DFT results

Mn2CoAl2B2 (space group Cmmm) by r2SCAN+rVV10 => density of states N(E) averaged over approximately EF ± 0.2 eV 0.282 states/eV per atom, spin polarisation of the electronic states near the Fermi level 57.66 %, largest atomic spin magnetic moment 0.666 μB
RhIrW (010) (space group P2_1/m), film 10.8 angstroms in thickness by r2SCAN+SOC => density of states N(E) averaged over approximately EF ± 0.2 eV 0.932 states/eV per atom
BaGa2Ge2 (space group Cmcm), (100) surface, 8.8 Å film by optB88-vdW => density of states N(E) averaged over approximately EF ± 0.2 eV 0.307 states/eV per atom
Cu7Pt3 (010) (space group C2/m), film 3.7 angstroms in thickness by DFT (PBEsol) => density of states N(E) averaged over approximately EF ± 0.2 eV 0.465 states/eV per atom
CuNiSr2 (10-10) (space group P6_3/mmc), film 10.8 angstroms in thickness by HSEsol => density of states N(E) averaged over approximately EF ± 0.2 eV 0.471 states/eV per atom
GaPtCoMn, (110) surface slab, approximately 8 Å thick, with Ni on the outermost Co sites by SOGGA => density of states N(E) averaged over approximately EF ± 0.2 eV 0.442 states/eV per atom, spin polarisation of the electronic states near the Fermi level 10.21 %, largest atomic spin magnetic moment 3.800 μB
TiNb2N3 (space group P-6m2), (11-20) surface, 7.3 Å film by DFT (r2SCAN) => density of states N(E) averaged over approximately EF ± 0.2 eV 0.435 states/eV per atom
Mo3V, (010) surface slab, approximately 9 Å thick, {110} in cubic notation, with niobium replacing the outermost vanadium by hybrid DFT (HSE06) (remark: doubtful) => density of states N(E) averaged over approximately EF ± 0.2 eV 0.565 states/eV per atom